DFT results

amorphous InGaZnO4 of low density (5.24 g/cm³), Ga atom (bonded to 4 O; 3.89 Å from the defect) at an O vacancy holding one H (charge +1; as H on metal; the missing O was bonded to 1 Ga and 2 Zn; nearest metals Ga at 1.6 Å, Zn at 2.0 Å, Zn at 2.1 Å, Zn at 3.4 Å and Ga at 3.6 Å)
functional: HSE06 on r2SCAN geometries
remark: such values missed their lab check; a learned potential made the glass
quadrupole coupling C_Q of ⁷¹Ga: 12.6 MHz